Simulation summary

With DFT-PBEsol, we obtain for the (110) surface of HgGeSe in Pmn21 (13.3 Å film) an electron affinity (EA) of 4.53 eV.
With DFT-HSE06, we obtain for the (110) surface of monoclinic HfO2 in P21/c (10.8 Å film) an electron affinity (EA) of 1.54 eV. Experimentally, HfO2 (phase not stated) has an electron affinity of 2.5 eV.
With r2SCAN+D3(BJ)-ATM, we obtain for a sheet of ordered Hf0.6Ti0.4S0.4Se1.6 in C2/m (2L) an electron affinity (EA) of 5.44 eV.
Calculations on the (11-20) surface of cesium hexafluoroaurate(V) (CsAuF6) in R-3 (11.9 Å slab) with r2SCAN+SOC yield an electron affinity (EA) of 6.25 eV.